{"compound": "DyHfF7", "space_group": "P2_1, no. 4", "method": "r2SCAN", "STH level depth [eV]": 4.41, "EST(h⁺) [eV]": 2.07, "hole polaron hopping barrier [eV]": 0.04}